First-principles data

formula & space group & case & method & remark & result & observed \\
\hline
ordered Cd$_{0.5}$Hg$_{0.5}$Se & P$\bar{4}$m2 & (001) in-plane biaxial strain of -1% & DFT-PBEsol & - & lowest zone-center optical phonon frequency (negative if imaginary) 25.09 cm-1 & - \\
arsenic(III) selenide & - & two-dimensional crystal, +1.2% in-plane uniaxial strain perpendicular to the shortest lattice vector & DFT-PBE & - & conduction band minimum below the vacuum level 4.52 eV & - \\
Ge$_{5}$Si & Imm2 & (001) in-plane biaxial strain of +0.75% & DFT-PBEsol & doubtful: the gap is so narrow that the bands may be inverted & harmonic average of the effective mass of holes over crystal directions 0.050 m_e & - \\
samarium nickel silicide (Sm$_{3}$NiSi$_{2}$) & Pnma & - & DFT-PBE & - & E$_{form}$ -0.69 eV per atom & - \\
titanium orthosilicate & F$\bar{4}$3m & - & DFT (LDA) & - & electron band mass 3.66 m_e & - \\
ordered Ge$_{0.5}$Si$_{0.5}$O$_{2}$ & Cmmm & - & DFT-PBE & - & d$_{max}$ from O to its first coordination shell 1.955 Å & - \\
KCd$_{13}$ intermetallic & Fm$\bar{3}$c & - & DFT-PBEsol & - & lattice parameter a 13.71 Å; mass per unit volume 7.736 g/cm^3; average nearest-neighbor distance 2.936 Å & a = 13.78 Å (NaZn13 type (D2_3)) \\
MnPtTe2 & P-3m1 & -1.5% uniaxial strain along [11-20] & MACE-MPA-0 (machine-learned potential) & - & E$_{strained}$ − E$_{unstrained}$ -8.573 meV/atom; uniaxial stress (tension positive) 3.315 GPa & - \\